Simulation summary

Q: What does r²SCAN give for Hf2NbFe4Ge4 in Immm (spins ferromagnetic)?
A: The magnetization M is 0.7 Bohr magnetons per atom.